Computed values

| Compound | Symmetry | Case | Functional | Remark | Result |
|---|---|---|---|---|---|
| Si | Fd3̄m | O on Si's site at the extrinsic stacking fault on (111), net charge 0, measured from its energy on the bulk site | HSE06 on r²SCAN geometries (VASP) | not checked against measurements | segregation energy in a cubic-stacked layer 1.2 Å from the fault centre 0.005 eV; site energy at 2.0 Å from the fault center (hexagonal stacking) 0.036 eV; segregation energy in a cubic-stacked layer 5.1 Å from the fault centre -0.024 eV |
| Rh | Fm3̄m | solute Mn on the (111) surface, unreconstructed vicinal (332) surface, close-packed B-type steps (triangular microfacet), terrace width 12.3 Å, one Mn per 8.0 Å of step length, relative to Mn substituting for a surface Rh atom at the terrace center | DFT-PBEsol | not checked against measurements | relative energy of the solute on a step-edge Rh lattice site -0.19 eV; site energy for substitution of a top-layer Rh atom at the foot of the step 0.05 eV; site energy of the solute adsorbed at the step, with a bulk reservoir for the extra rhodium atom 0.16 eV; energy of the terrace adatom site, with the extra Rh atom at its bulk chemical potential 0.94 eV |